Computed values

Task: estimate the r2SCAN result for hexagonal BiFTe (P6_3mc) (remark: without LO-TO splitting).
Answer: highest optical phonon frequency at Γ 213 cm-1

Task: estimate the PBEsol result for rhombohedral AsNa2Rb (R-3m) (remark: without LO-TO splitting).
Answer: highest optical phonon frequency at Γ 189 cm-1

Task: estimate the PBEsol result for Ta2MoAsP2 (Amm2) (remark: without LO-TO splitting).
Answer: highest optical phonon frequency at Γ 391 cm-1

Q: What does PBEsol give for Ba3GeS4O (R3m) (remark: without LO-TO splitting)?
A: The highest optical phonon frequency at Γ is 648 cm-1.